Calculated properties

Within r2SCAN+rVV10, YScSbTe (#160) is found to have a first-neighbor distance r(Sc–Sb) of 2.86 Å, a first-neighbor distance r(Sc–Te) of 3.02 Å and a first-neighbor distance r(Y–Sb) of 3.05 Å.